Computed values

Compound & Space group & Functional & Result \\
\hline
Hf2PdSi2 & Immm & r2SCAN & Hf 5d partial density of states at the Fermi level per eV per Hf atom 0.75; Pd 4d partial density of states at the Fermi level per eV per Pd atom 0.32; Si 3p partial density of states at the Fermi level per eV per Si atom 0.17 \\
ScFePH & P4/nmm & r2SCAN & Sc 3d partial density of states at the Fermi level per eV per Sc atom 0.27; Fe 3d partial density of states at the Fermi level per eV per Fe atom 0.27; P 3p partial density of states at the Fermi level per eV per P atom 0.090; H 1s partial density of states at the Fermi level per eV per H atom 0.009 \\
Y8GaTe4S3 & R-3m & r2SCAN+rVV10 & Y 4d partial density of states at the Fermi level per eV per Y atom 0.41; Ga 4s partial density of states at the Fermi level per eV per Ga atom 0.003; Ga 4p partial density of states at the Fermi level per eV per Ga atom 0.15; Te 5s partial density of states at the Fermi level per eV per Te atom 0.004; Te 5p partial density of states at the Fermi level per eV per Te atom 0.063; S 3p partial density of states at the Fermi level per eV per S atom 0.034 \\
La2MgPd4Sb3 & P-4m2 & r2SCAN & La 5d partial density of states at the Fermi level per eV per La atom 0.82; La 4f partial density of states at the Fermi level per eV per La atom 0.11; Pd 4d partial density of states at the Fermi level per eV per Pd atom 0.22; Sb 5s partial density of states at the Fermi level per eV per Sb atom 0.027; Sb 5p partial density of states at the Fermi level per eV per Sb atom 0.37 \\
La3Ir7Ga2 & R-3m & r2SCAN & La 5d partial density of states at the Fermi level per eV per La atom 0.55; La 4f partial density of states at the Fermi level per eV per La atom 0.065; Ir 5d partial density of states at the Fermi level per eV per Ir atom 0.54; Ga 4s partial density of states at the Fermi level per eV per Ga atom 0.056; Ga 4p partial density of states at the Fermi level per eV per Ga atom 0.24 \\
Ca3Au2Zn4 & C2/m & r2SCAN & Ca 3d partial density of states at the Fermi level per eV per Ca atom 0.60; Au 5d partial density of states at the Fermi level per eV per Au atom 0.045; Zn 3d partial density of states at the Fermi level per eV per Zn atom 0.005 \\
Ba4AuZn2 & Cmcm & r2SCAN & Ba 5d partial density of states at the Fermi level per eV per Ba atom 1.07; Au 5d partial density of states at the Fermi level per eV per Au atom 0.038; Zn 3d partial density of states at the Fermi level per eV per Zn atom 0.007 \\
Sr10FeRu4O20 & I4/m & r2SCAN+U & Sr 4d partial density of states at the Fermi level per eV per Sr atom 0.011; Fe 3d partial density of states at the Fermi level per eV per Fe atom 0.067; Ru 4d partial density of states at the Fermi level per eV per Ru atom 0.52; O 2p partial density of states at the Fermi level per eV per O atom 0.055 \\
In7Sn & Fm-3m & r2SCAN & In 5s partial density of states at the Fermi level per eV per In atom 0.15; In 5p partial density of states at the Fermi level per eV per In atom 0.28; Sn 5s partial density of states at the Fermi level per eV per Sn atom 0.091; Sn 5p partial density of states at the Fermi level per eV per Sn atom 0.46 \\
Sr2ZnIn2 & Amm2 & r2SCAN & Sr 4d partial density of states at the Fermi level per eV per Sr atom 0.58; Zn 3d partial density of states at the Fermi level per eV per Zn atom 0.007; In 5s partial density of states at the Fermi level per eV per In atom 0.034; In 5p partial density of states at the Fermi level per eV per In atom 0.56 \\
Y3O & P6322 & r2SCAN & Y 4d partial density of states at the Fermi level per eV per Y atom 1.00; O 2p partial density of states at the Fermi level per eV per O atom 0.045 \\
Ti2MnIr2CuAl2 & P-4m2 & r2SCAN & Ti 3d partial density of states at the Fermi level per eV per Ti atom 0.32; Mn 3d partial density of states at the Fermi level per eV per Mn atom 0.41; Ir 5d partial density of states at the Fermi level per eV per Ir atom 0.22; Cu 3d partial density of states at the Fermi level per eV per Cu atom 0.15; Al 3p partial density of states at the Fermi level per eV per Al atom 0.18 \\
PaSc2Os3 & P-3m1 & r2SCAN & Pa 6d partial density of states at the Fermi level per eV per Pa atom 0.16; Pa 5f partial density of states at the Fermi level per eV per Pa atom 0.21; Sc 3d partial density of states at the Fermi level per eV per Sc atom 0.11; Os 5d partial density of states at the Fermi level per eV per Os atom 0.26 \\
Hf2TiSe4 & C2/m & r2SCAN & Hf 5d partial density of states at the Fermi level per eV per Hf atom 0.57; Ti 3d partial density of states at the Fermi level per eV per Ti atom 1.11; Se 4p partial density of states at the Fermi level per eV per Se atom 0.071 \\
Zr3Tc2Au & P4/mmm & r2SCAN & Zr 4d partial density of states at the Fermi level per eV per Zr atom 0.70; Tc 4d partial density of states at the Fermi level per eV per Tc atom 0.40; Au 5d partial density of states at the Fermi level per eV per Au atom 0.21 \\
Sc8Co2Ag & Imm2 & r2SCAN & Sc 3d partial density of states at the Fermi level per eV per Sc atom 0.55; Co 3d partial density of states at the Fermi level per eV per Co atom 0.22; Ag 4d partial density of states at the Fermi level per eV per Ag atom 0.037 \\
Cr2MnC2 & Cmcm & r2SCAN & Cr 3d partial density of states at the Fermi level per eV per Cr atom 0.81; Mn 3d partial density of states at the Fermi level per eV per Mn atom 0.89; C 2p partial density of states at the Fermi level per eV per C atom 0.087 \\
Ca2MgZnBi4 & I-4m2 & r2SCAN+rVV10 & Ca 3d partial density of states at the Fermi level per eV per Ca atom 0.21; Zn 3d partial density of states at the Fermi level per eV per Zn atom 0.001; Bi 6s partial density of states at the Fermi level per eV per Bi atom 0.011; Bi 6p partial density of states at the Fermi level per eV per Bi atom 0.25 \\
La2Ir3CuAs4 & P-4m2 & r2SCAN & La 5d partial density of states at the Fermi level per eV per La atom 0.43; La 4f partial density of states at the Fermi level per eV per La atom 0.10; Ir 5d partial density of states at the Fermi level per eV per Ir atom 0.55; Cu 3d partial density of states at the Fermi level per eV per Cu atom 0.14; As 4s partial density of states at the Fermi level per eV per As atom 0.043; As 4p partial density of states at the Fermi level per eV per As atom 0.28 \\
Cu3AlSe4 & I-42m & r2SCAN & Cu 3d partial density of states at the Fermi level per eV per Cu atom 0.77; Al 3p partial density of states at the Fermi level per eV per Al atom 0.067; Se 4p partial density of states at the Fermi level per eV per Se atom 0.87 \\
Ba2Ni3 & P-3m1 & r2SCAN+rVV10 & Ba 5d partial density of states at the Fermi level per eV per Ba atom 0.51; Ni 3d partial density of states at the Fermi level per eV per Ni atom 0.71 \\
CaHgGe & P63mc & r2SCAN & Ca 3d partial density of states at the Fermi level per eV per Ca atom 0.018; Hg 5d partial density of states at the Fermi level per eV per Hg atom 0.004; Ge 4s partial density of states at the Fermi level per eV per Ge atom 0.007; Ge 4p partial density of states at the Fermi level per eV per Ge atom 0.057 \\
YTi2Ni9 & P4/mmm & r2SCAN & Y 4d partial density of states at the Fermi level per eV per Y atom 0.080; Ti 3d partial density of states at the Fermi level per eV per Ti atom 0.12; Ni 3d partial density of states at the Fermi level per eV per Ni atom 0.45 \\
Sr2Ag3InSb4 & P-4m2 & r2SCAN+rVV10 & Sr 4d partial density of states at the Fermi level per eV per Sr atom 0.10; Ag 4d partial density of states at the Fermi level per eV per Ag atom 0.032; In 5s partial density of states at the Fermi level per eV per In atom 0.21; In 5p partial density of states at the Fermi level per eV per In atom 0.14; Sb 5s partial density of states at the Fermi level per eV per Sb atom 0.039; Sb 5p partial density of states at the Fermi level per eV per Sb atom 0.25 \\
LaAuZn2Al & Imm2 & r2SCAN & La 5d partial density of states at the Fermi level per eV per La atom 1.10; La 4f partial density of states at the Fermi level per eV per La atom 0.095; Au 5d partial density of states at the Fermi level per eV per Au atom 0.091; Zn 3d partial density of states at the Fermi level per eV per Zn atom 0.012; Al 3p partial density of states at the Fermi level per eV per Al atom 0.55 \\
Co6Ni5Ir & Cmmm & r2SCAN & Co 3d partial density of states at the Fermi level per eV per Co atom 0.83; Ni 3d partial density of states at the Fermi level per eV per Ni atom 0.56; Ir 5d partial density of states at the Fermi level per eV per Ir atom 0.51 \\
Sc2ZrGaO & P4/mmm & r2SCAN & Sc 3d partial density of states at the Fermi level per eV per Sc atom 0.88; Zr 4d partial density of states at the Fermi level per eV per Zr atom 1.21; Ga 4s partial density of states at the Fermi level per eV per Ga atom 0.006; Ga 4p partial density of states at the Fermi level per eV per Ga atom 0.095; O 2p partial density of states at the Fermi level per eV per O atom 0.066 \\
Na2Ag2HfTe4 & C2/m & r2SCAN+rVV10 & Ag 4d partial density of states at the Fermi level per eV per Ag atom 0.008; Hf 5d partial density of states at the Fermi level per eV per Hf atom 0.13; Te 5s partial density of states at the Fermi level per eV per Te atom 0.00; Te 5p partial density of states at the Fermi level per eV per Te atom 0.032 \\
MnFe2 & C2/m & r2SCAN & Mn 3d partial density of states at the Fermi level per eV per Mn atom 0.41; Fe 3d partial density of states at the Fermi level per eV per Fe atom 0.47 \\
Pd14ZnBi & P4/mmm & r2SCAN & Pd 4d partial density of states at the Fermi level per eV per Pd atom 1.08; Zn 3d partial density of states at the Fermi level per eV per Zn atom 0.005; Bi 6s partial density of states at the Fermi level per eV per Bi atom 0.10; Bi 6p partial density of states at the Fermi level per eV per Bi atom 0.30 \\
VBeH & Cmcm & r2SCAN & V 3d partial density of states at the Fermi level per eV per V atom 0.30; H 1s partial density of states at the Fermi level per eV per H atom 0.001 \\
HgSb2 & Cmcm & r2SCAN+rVV10 & Hg 5d partial density of states at the Fermi level per eV per Hg atom 0.017; Sb 5s partial density of states at the Fermi level per eV per Sb atom 0.036; Sb 5p partial density of states at the Fermi level per eV per Sb atom 0.38 \\